Calculated properties

r2SCAN molecular dynamics gives the recoil ejection of Al from the surface of clean AlN(101̄0) surface (kick 25° from the outward normal at a random open azimuth to the Al atom with 3 Al-N bonds to the surface, 0.21 Å below the highest atom, 0.93 nm² cell at 0 K, single trajectory after a 15.51 eV recoil) a force pulling the Al back (at 55.62 fs) of 1.61 eV/Å, a force pulling the Al back (at 67.84 fs) of 1.20 eV/Å and a force pulling the Al back (at 83.01 fs) of 0.59 eV/Å.